First-principles data

compound  space group  system  method  calculated band-gap energy [eV]
intermetallic MgPt2Al(1 0 0)  I4/mmm, tetragonal  d_slab = 10.2 Å  vdW-DF3-opt2  0.00
intermetallic Y2CoAl(1 1 0)  P4/mmm, tetragonal  d_slab = 9.6 Å  PBEsol+DMFT  0.00
cesium copper gold iodide (Cs2CuAuI6)  I4/mmm, tetragonal  (1 0 0) surface plane, d_slab = 4.0 Å  HSE06  1.18
intermetallic NbNi2Al5(1 0 0)  I4/mmm, tetragonal  d_slab = 3.9 Å  HSE06  0.00